When Fe diffusion by exchange with a vacancy in molybdenum phosphide (space group P-6m2) (substitutional on the P site, paired with V_P) is calculated with r2SCAN meta-GGA (remark: not checked against measurements; an upper bound; activation energies built on it missed their lab check), the migration barrier (within the (001) plane) is 1.86 eV, the upper bound on the migration barrier (in all three dimensions) is 3.42 eV and the top of the highest hop in which the guest moves (above the lowest guest-vacancy pair) is 0.84 eV.